{"compound": "individual Ir atom on the (110) surface of W", "method": "r²SCAN+rVV10", "distance to the nearest W atom (at the easiest hop's saddle) [Å]": 2.38, "height above the clean surface's outermost atom (at the easiest hop's saddle) [Å]": 1.89, "Bader charge (at the easiest hop's saddle) [e]": -0.83, "magnitude of its Hirshfeld spin moment (at the easiest hop's saddle) [μB]": 0.00}